TiReS3Se (R3m, rhombohedral) was studied in r²SCAN+D3(BJ), where its density of states within about 0.2 eV of the Fermi level equals 0.492 states/eV per atom, its spin polarisation near the Fermi level equals 60.61 %, its shear modulus (Hill average) equals 24.97 GPa, its Young's modulus (Hill average) equals 65.24 GPa, its elastic constant C11 equals 141.7 GPa and its elastic constant C12 equals 95.79 GPa.

Within DFT-r2SCAN, Mn2Ru5Co (P3m1, trigonal) is found to have a density of states within about 0.2 eV of the Fermi level of 0.887 states/eV per atom, a spin polarisation near the Fermi level of -14.94 % and a largest spin moment on one atom of 3.661 μB.

Sn2PSe2 (R-3m, rhombohedral) was studied in rev-vdW-DF2, where its density of states within about 0.2 eV of the Fermi level equals 0.262 states/eV per atom.

Ru2PtPdNi4 (Pmm2, orthorhombic) (+2% biaxial strain in the (010) plane) was studied in DFT-r2SCAN, where its density of states within about 0.2 eV of the Fermi level equals 1.694 states/eV per atom, its energy relative to the unstrained cell equals 8.105 meV/atom and its mean in-plane stress, positive in tension equals 5.111 GPa.

PdPt2SbTe (P21/m, monoclinic) was studied in DFT-r2SCAN (remark: doubtful: the cells may differ in a second way, such as a distortion that only some of them made, so their differences needn't come from the stated change), where its density of states within about 0.2 eV of the Fermi level equals 0.458 states/eV per atom.

SrPdFeAl5 (Imm2) was studied in DFT (LDA), where its density of states within about 0.2 eV of the Fermi level equals 0.651 states/eV per atom, its spin polarisation near the Fermi level equals -12.25 % and its largest spin moment on one atom equals 0.554 μB.

InBiS2 (C2/m, monoclinic) (at 1.5 GPa) was studied in r²SCAN-L, where its density of states within about 0.2 eV of the Fermi level equals 0.137 states/eV per atom.

Within DFT-HSE06, Y5N (R-3m, rhombohedral) is found to have a density of states within about 0.2 eV of the Fermi level of 0.830 states/eV per atom.

Within optPBE-vdW, Hf4MnFe3 (P4/mmm) (at 8 GPa) is found to have a density of states within about 0.2 eV of the Fermi level of 0.562 states/eV per atom and a largest spin moment on one atom of 0.001 μB.

Mg2Hf2Sc (I4/mmm, tetragonal) was studied in DFT-PBEsol (remark: doubtful), where its density of states within about 0.2 eV of the Fermi level equals 0.883 states/eV per atom.

MnPd2Li (Fm-3m, cubic) was studied in DFT (LDA), where its density of states within about 0.2 eV of the Fermi level equals 0.333 states/eV per atom, its mean Fermi velocity equals 4.898 10⁵ m/s, its spin polarisation near the Fermi level equals -2.37 % and its largest spin moment on one atom equals 3.600 μB.

La4SbP2Te (P2/m, monoclinic) (on the lattice of La4SbP2Se) was studied in optB88-vdW, where its density of states within about 0.2 eV of the Fermi level equals 0.334 states/eV per atom.

Ti3GaC (Pm-3m, cubic) was studied in r²SCAN+SOC, where its density of states within about 0.2 eV of the Fermi level equals 0.571 states/eV per atom.

Within SG4, YbRh3B2 (P6/mmm, hexagonal) is found to have a density of states within about 0.2 eV of the Fermi level of 0.177 states/eV per atom.

Within mBEEF, Mg2Pt2Ga3 (C2/m, monoclinic) is found to have a density of states within about 0.2 eV of the Fermi level of 0.248 states/eV per atom.

Within DFT-r2SCAN, FeCo4Ga3 (R-3m, rhombohedral) (-3% biaxial strain in the (0001) plane) is found to have a density of states within about 0.2 eV of the Fermi level of 0.405 states/eV per atom, a spin polarisation near the Fermi level of 23.98 % and a largest spin moment on one atom of 2.886 μB.

AgZn5 (P-62m, hexagonal) was studied in DFT-r2SCAN, where its density of states within about 0.2 eV of the Fermi level equals 0.147 states/eV per atom, its shear modulus (Hill average) equals 55.60 GPa, its Young's modulus (Hill average) equals 140.8 GPa, its elastic constant C11 equals 163.5 GPa, its elastic constant C13 equals 73.93 GPa and its elastic constant C33 equals 181.5 GPa.

Cd5Al2 (I4/mmm, tetragonal) (at 2.5 GPa) was studied in DFT (LDA), where its density of states within about 0.2 eV of the Fermi level equals 0.288 states/eV per atom.

Ba2LiAuIn4 (Amm2, orthorhombic) was studied in DFT-r2SCAN, where its density of states within about 0.2 eV of the Fermi level equals 0.453 states/eV per atom.

Within DFT-HSE06, Mo5Cu (C2/m, monoclinic) is found to have a density of states within about 0.2 eV of the Fermi level of 0.546 states/eV per atom.

IrPtNi2Al4 (I4mm, tetragonal) was studied in DFT-PBEsol, where its density of states within about 0.2 eV of the Fermi level equals 0.453 states/eV per atom, its shear modulus (Hill average) equals 61.36 GPa, its Young's modulus (Hill average) equals 166.6 GPa, its elastic constant C11 equals 305.1 GPa, its elastic constant C12 equals 100.2 GPa and its elastic constant C13 equals 179.8 GPa.

Within rVV10, PtV2S6 (C2/m, monoclinic) (at 6 GPa) is found to have a density of states within about 0.2 eV of the Fermi level of 0.199 states/eV per atom.

PdNiGe2 (P21/m, monoclinic) (at 12 GPa) was studied in DFT-PBEsol, where its density of states within about 0.2 eV of the Fermi level equals 0.299 states/eV per atom.

Within BEEF-vdW, SrB2PbSe6 (R-3, rhombohedral) is found to have a density of states within about 0.2 eV of the Fermi level of 0.448 states/eV per atom.